DFT results

MACE-MPA-0 (machine-learned potential) run on BaMg2AuZn in I4mm, neutral Ba vacancy, 25-atom cell, from the pure elements finished: formation enthalpy = 2.36 eV
HISS run on VCoNi2Si5 in Imm2, (100) surface, 7.6 Å film finished: density of states within about 0.2 eV of the Fermi energy = 0.292 states/eV per atom
HSE06 run on cubic TaNiSi in F-43m, no. 216 finished: computed electronic band gap = 0.00 eV
BLYP run on Ir2PdSi2 in P4/mbm, (100) surface, 17.5 Å film finished: density of states within about 0.2 eV of the Fermi energy = 0.398 states/eV per atom